{"formula": "ε-Ag3Sn(0 0 1) surface", "sg": "Pmmn", "case": "10.5 Å thick film", "xc": "optB88-vdW", "work function [eV]": 4.36}